Simulation summary

RPBE gives H at the asymmetric 70° grain boundary (10 -6 -4 1)/(8 -6 -2 -9) in hcp Ru (lowest arrangement found, 1.99 solute atoms per nm²) (remark: not checked against measurements) a Ē_seg per solute atom from the most stable bulk Ru site, negative if bound of -0.36 eV.